Simulation summary

AuCuSnBi (P2/m), +1.6% uniaxial strain along [010], other dimensions held
functional: DFT (PBE)
density of states within about 0.2 eV of the Fermi energy: 0.408 states/eV per atom
strain energy per atom: 1.333 meV/atom

Sr2BiVO6 (P4/mmm)
functional: PBE+U
remark: not the ground state
density of states within about 0.2 eV of the Fermi energy: 0.051 states/eV per atom
degree of spin polarisation around EF: 2.65 %
maximum site-projected spin moment: 0.994 μ_B

CuFeP (P-62m)
functional: WC
density of states within about 0.2 eV of the Fermi energy: 0.534 states/eV per atom
degree of spin polarisation around EF: 5.93 %
maximum site-projected spin moment: 1.853 μ_B

LiAg (Pm-3m), on the lattice of MgAg
functional: DFT (PBEsol)
density of states within about 0.2 eV of the Fermi energy: 0.296 states/eV per atom
single-crystal elastic constant C11: 19.92 GPa
single-crystal elastic constant C12: 20.95 GPa
single-crystal elastic constant C44: 24.01 GPa